DFT results

Formula & Space group & Case & Method & Remark & Result \\
\hline
tetragonal silicon(IV) sulfide & - & - & HSE06 hybrid DFT & - & calculated band gap 4.20 eV \\
HfNb2WO10 & P4mm & - & mBEEF & doubtful & hole mass (harmonic mean over directions) 0.579 m_e \\
Hf$_{3}$Mo$_{2}$Pd & P4/mmm & - & PET-MAD-S 1.6 (machine-learned potential) & - & shear modulus (Hill average) 46.86 GPa; Young's modulus (Hill average) 126.6 GPa; elastic constant C11 198.7 GPa; elastic constant C12 127.5 GPa; elastic constant C13 102.8 GPa; elastic constant C33 212.3 GPa \\
Co$_{5}$Ga & Cmmm & - & MACE-MPA-0 (machine-learned potential) & - & bulk modulus 177 GPa \\
MgCdZn$_{2}$Te$_{3}$S & Cm & - & r2SCAN meta-GGA & - & energy of formation -0.75 eV per atom \\
In2Al3As3P2 & R3m & - & DFT (PBEsol) & without LO-TO splitting & top optical phonon 441 cm⁻¹ \\
ordered Sc$_{0.5}$In$_{0.5}$N & I4$_{1}$/amd & - & DD-RSH-CAM & - & calculated smallest direct gap 2.700 eV \\
ZnSiN2 & R3m & +4.5% shear strain between [1-100] and [0001] & HSE06 hybrid DFT & - & calculated band gap 2.01 eV \\
SrPd2SiP & I4mm & - & PET-OMAD-S (machine-learned potential) & - & lowest optical phonon at the zone centre (negative if imaginary) 106.2 cm⁻¹ \\
Zn$_{2}$Cd$_{3}$SSe$_{4}$ & Imm2 & - & HSE06 hybrid DFT & - & calculated band gap 1.87 eV \\
InB$_{3}$N$_{4}$ & P$\bar{4}$3m & - & GFN1-xTB (tight binding) & - & mean electron mass 0.65 electron masses \\
Sr$_{2}$CN$_{2}$F$_{2}$ & P$\bar{3}$m1 & [1$\bar{1}$00] axis strained by +1%, remaining dimensions unchanged & optB88-vdW & - & lowest optical phonon at the zone centre (negative if imaginary) 69.41 cm⁻¹ \\